PBEsol+DMFT predicts that Pd3In (space group Pm-3m) (+1.6% uniaxial strain along [111]) has a largest local d moment surviving at long times in the paramagnet of 0.031 Bohr magnetons, a largest instantaneous d-shell moment m_inst of 0.672 Bohr magnetons and a quasiparticle mass enhancement 1/Z of 1.055. PBEsol+DMFT gives Ni7Si (space group Fm-3m) (-1.2% uniaxial strain along [111]) a largest local d moment surviving at long times in the paramagnet of 0.258 Bohr magnetons, a largest instantaneous d-shell moment m_inst of 1.042 Bohr magnetons and a quasiparticle mass enhancement 1/Z of 1.836.